DFT results

Q: What does PBEsol give for Pt12Pd2Au (C2/m)?
A: The energy of mixing from Pt4Pd and Pt4Au in the R-3m structure is -2.630 meV/atom.